| formula | symmetry | system | method | remark | overall reaction energy per atom removed [eV] |
|---|---|---|---|---|---|
| LaF3(0001) | - | reaction La* + 3 F* + 2 N2H4(g) → La vacancy + LaF3(N2H4)2(g) at a top La atom (originally bonded to 9 F), surface area of 1.33 nm² per cell | rev-vdW-DF2//r2SCAN+rVV10 | not checked against measurements | 3.38 |
| InF3 (bulk) | R-3c | etch reaction InF3(s) + TMEDA(g) → InF3(TMEDA)(g) (TMEDA = tetramethylethylenediamine) | RPBE//r2SCAN+rVV10 | only r2SCAN+rVV10 has a lab check's verdict | 0.45 |
| CoCl2(10-14) | - | reaction Co* + 2 Cl* + CH3OH(g) → Co vacancy + CoCl(OCH3)(g) + HCl(g) at a top Co atom (originally bonded to 5 Cl), surface area of 1.49 nm² per cell | rev-vdW-DF2//r2SCAN+rVV10 | r2SCAN+rVV10 missed its lab check on which materials etch | 2.63 |
| ZnCl2 (bulk) | Pna21 | etch reaction ZnCl2(s) + H(Me2amd)(g) → ZnCl(Me2amd)(g) + HCl(g) (Me2amd = N,N'-dimethylacetamidinate) | r2SCAN+rVV10 | - | 2.09 |
| Al2O3 (bulk) | R-3c | etch reaction 1/2 Al2O3(s) + 3 Hacac(g) → Al(acac)3(g) + 1.5 H2O(g) | HSE06-D3(BJ)//r2SCAN+rVV10 | only r2SCAN+rVV10 has a lab check's verdict | -0.06 |
| amorphous GaF3 | - | reaction Ga* + 3 F* + Hacac(g) → Ga vacancy + GaF2(acac)(g) + HF(g) at a top Ga atom (originally bonded to 5 F), 1.39 nm² cell | ωB97M-V//r2SCAN+rVV10 | r2SCAN+rVV10 missed its lab check on which materials etch; one site of one small amorphous model | 1.87 |
| fluorinated β-Ga2O3(010), with 11.6 F per nm² | - | reaction Ga* + 3 F* + 3 CH3SH(g) → Ga vacancy + Ga(SCH3)3(g) + 3 HF(g) at a top Ga atom (originally bonded to 3 F and 2 O), 1.37 nm² cell | ωB97M-V//r2SCAN+rVV10 | r2SCAN+rVV10 missed its lab check on which materials etch; the surface is metastable, as it has a lower form | 4.47 |
| fluorinated rutile SnO2(110) (9.3 F/nm²) | - | reaction Sn* + 4 F* + 2 SiH4(g) → Sn vacancy + SnH2F2(g) + 2 SiH3F(g) at a top Sn atom (originally bonded to 5 O and 1 F), surface area of 1.29 nm² per cell | rev-vdW-DF2//r2SCAN+rVV10 | r2SCAN+rVV10 missed its lab check on which materials etch; sensitive to the slab's thickness | 2.93 |
| chlorine-terminated m-HfO2(-111) with a Cl surface density of 9.2 nm⁻² | - | reaction Hf* + 4 Cl* + 3 Hacac(g) → Hf vacancy + HfCl(acac)3(g) + 3 HCl(g) at a top Hf atom (originally bonded to 4 O and 3 Cl), surface area of 1.31 nm² per cell | ωB97M-V//r2SCAN+rVV10 | r2SCAN+rVV10 missed its lab check on which materials etch; includes the strain of a crowded layer; may include a rearrangement of the surface | 0.58 |
| SrF2(111) | - | reaction Sr* + 2 F* + CH4(g) → Sr vacancy + SrF(CH3)(g) + HF(g) at a top Sr atom (originally bonded to 7 F), surface area of 1.29 nm² per cell | HSE06-D3(BJ)//r2SCAN+rVV10 | r2SCAN+rVV10 missed its lab check on which materials etch | 9.32 |
| HfF4(100) with one added HfF4 unit | - | reaction Hf* + 4 F* + SiH4(g) → HfHF3(g) + SiH3F(g) at the added Hf atom (originally bonded to 6 F), surface area of 1.52 nm² per cell | r2SCAN+rVV10 | this method missed its lab check on which materials etch | 3.12 |
| ScF3(100), fivefold site | - | reaction Sc* + 3 F* + 2 HBr(g) → Sc vacancy + ScFBr2(g) + 2 HF(g) at a top Sc atom (originally bonded to 5 F), surface area of 1.62 nm² per cell | ωB97M-V//r2SCAN+rVV10 | r2SCAN+rVV10 missed its lab check on which materials etch; the vacancy's form may be peculiar to r2SCAN+rVV10 | 5.65 |